Computed values

Q: What does diffusion Monte Carlo on cohesion (with LDA's fixed nodes, against r²SCAN+rVV10) give for B1 SrTe?
A: The diffusion Monte Carlo correction to the cohesive energy is -0.18 eV per atom.

Task: estimate the diffusion Monte Carlo on cohesion (with LDA's fixed nodes, against r²SCAN) result for trigonal Ca2SF2 (P-3m1).
Answer: diffusion Monte Carlo correction to the cohesive energy -0.14 eV per atom

Task: estimate the diffusion Monte Carlo on cohesion (with LDA's fixed nodes, against r²SCAN) result for rhombohedral Na2SiTeO6 (R3).
Answer: diffusion Monte Carlo correction to the cohesive energy -0.13 eV per atom

Q: What does diffusion Monte Carlo on cohesion (with LDA's fixed nodes, against r²SCAN+rVV10) give for tetragonal Ba2TeSe2 (I4/mmm)?
A: The diffusion Monte Carlo correction to the cohesive energy is -0.29 eV per atom.

Task: estimate the diffusion Monte Carlo on cohesion (with LDA's fixed nodes, against r²SCAN+rVV10) result for orthorhombic MgB4 (Pnma).
Answer: diffusion Monte Carlo correction to the cohesive energy -0.31 eV per atom

Task: estimate the diffusion Monte Carlo on cohesion (with LDA's fixed nodes, against r²SCAN+rVV10) result for orthorhombic Sc2Se3 (Fddd).
Answer: diffusion Monte Carlo correction to the cohesive energy -0.29 eV per atom

Q: What does diffusion Monte Carlo on cohesion (with LDA's fixed nodes, against r²SCAN) give for rhombohedral Ca2PH (R-3m)?
A: The diffusion Monte Carlo correction to the cohesive energy is -0.22 eV per atom.

Task: estimate the diffusion Monte Carlo on cohesion (with LDA's fixed nodes, against r²SCAN+rVV10) result for tetragonal Ba8P5H (I-4).
Answer: diffusion Monte Carlo correction to the cohesive energy -0.30 eV per atom